Calculated properties

| Formula | Symmetry | Case | Method | Remark | Log10 of the solubility in N atoms per host atom (100 °C) | Log10 of the solubility in N atoms per host atom (400 °C) | Log10 of the solubility in N atoms per host atom (800 °C) |
|---|---|---|---|---|---|---|---|
| tungsten carbide | P-6m2, #187 | interstitial N atom, N_C plus the kicked-out C atom, p_N2 = 1 bar, competing compounds not considered | DFT (r2SCAN) | not checked against measurements | -57.8 | -34.3 | -23.3 |